First-principles data

r2SCAN gives MnVO3 (space group R-3, #148) a formation energy of -2.40 eV/atom.
PBE gives Cu4Be3B3S10 (space group C2, #5) a formation energy of -0.54 eV/atom.
r2SCAN predicts that MnNbO4 (space group C2/m) has a formation energy of -2.54 eV/atom.
r2SCAN predicts that SrSnN2 (space group I-4m2, #119) has a formation energy of -0.31 eV/atom.
PBE gives GdRhSi (space group P-6m2, #187) a formation energy of -0.91 eV/atom.
r2SCAN+U predicts that olivine MnFeSiO4 has a formation energy of -2.36 eV/atom.
r2SCAN gives Sc2RhSi2 (space group P4/mbm) a formation energy of -1.04 eV/atom.
r2SCAN+U predicts that LiTiVO4 (space group P41) has a formation energy of -2.85 eV/atom.
r2SCAN gives MgBe2As2 (space group P-3m1, #164) a formation energy of -0.44 eV/atom.
PBE gives CuInP2Se6 (space group P31c, #159) a formation energy of -0.23 eV/atom.
r2SCAN+rVV10 gives CdPdCl6 (space group C2, #5) a formation energy of -0.92 eV/atom.
r2SCAN gives RbCu2VO5 (space group P4mm, #99) a formation energy of -1.63 eV/atom.
r2SCAN gives CaHfN2 (space group R-3m) a formation energy of -1.82 eV/atom.
r2SCAN predicts that MnFeAsO6 (space group P-42_1m, #113) has a formation energy of -1.62 eV/atom.
r2SCAN+U predicts that TbMnWO6 (space group P2_1, #4) has a formation energy of -2.69 eV/atom.
r2SCAN predicts that CsTaN2 (space group I-42d, #122) has a formation energy of -1.13 eV/atom.